DFT results

At the r²SCAN level, PtSb₂(101̄0) surface (space group P3̄m1, No. 164) (6.9 Å thick) (remark: doubtful: it includes the strain energy of another functional's geometry) shows a surface energy σ of 0.6 J/m².

According to PBE+D3(BJ), CaO(001) surface (7.2 Å thick) has a surface energy σ of 1.1 J/m². Experimentally, CaO (Fm-3m) has a mean surface energy of 1.31 J/m² (heat of solution).

According to PET-MAD-S 1.6 (machine-learned potential), the (001) surface of C54 TiSi2 (space group Fddd) (10.7 Å film) has a surface energy σ of 1.9 J/m².

According to MACE-MPA-0 (machine-learned potential), Ir(001) surface (5.8 Å thick) has a surface energy σ of 2.9 J/m².

According to PBEsol, KLiNb₂Se₄(112̄0) surface (space group P3̄m1, No. 164) (5.3 Å thick) has a surface energy σ of 0.9 J/m².

According to PW91, the (010) surface of CoNiGeSi (space group Pmn21) (5.3 Å film) (remark: doubtful: it includes the strain energy of another functional's geometry) has a surface energy σ of 1.9 J/m².

At the PBE+D4 level, AuGa(001) surface (space group Pnma, No. 62) (16.1 Å thick) (remark: doubtful: it includes the strain energy of another functional's geometry) shows a surface energy σ of 1.3 J/m².

According to PBEsol, antifluorite Mg₂Sn(110) surface (14.3 Å thick) has a surface energy σ of 0.7 J/m².

According to r²SCAN, the (10-10) surface of wurtzite ZnS (space group P63mc) (6.6 Å film) has a surface energy σ of 0.5 J/m².

At the PET-OMAD-S (machine-learned potential) level, Zn₄Se₂TeS(100) surface (space group I4̄2m, No. 121) (14.2 Å thick) shows a surface energy σ of 0.8 J/m².

At the PBE level, the (11-20) surface of Al2O3 (space group R-3) (4.8 Å film) (remark: doubtful: it includes the strain energy of another functional's geometry) shows a surface energy σ of 1.5 J/m². Experiment gives Al2O3 (phase not stated) a mean surface energy of 0.905 J/m² (face).

At the SevenNet-0 (machine-learned potential) level, Ni2In-type MnNiGe(112̄0) surface (4.1 Å thick) shows a surface energy σ of 1.2 J/m².